Computed values

Crystal  Space group  expt.  Functional  Compression modulus [GPa]
AgMgPd₂  I4/mmm  -  r2SCAN  124
BHf₃Ni₂Rh₃  P6̄2m  -  r2SCAN  214
spinel MgS₄Ti₂  Fd3̄m  -  PBE  76
LaIrIn  P-62m  -  PBE  95
BiMgRb  P4/nmm  -  r2SCAN+rVV10  22
AlBFKO₃  P321  -  r2SCAN  38
EuLi₄Sb₂  R3̄m  -  r2SCAN+rVV10  33
OZn  F4̄3m  OZn (4-coordinated): bulk modulus 142.6 GPa  r2SCAN+rVV10  154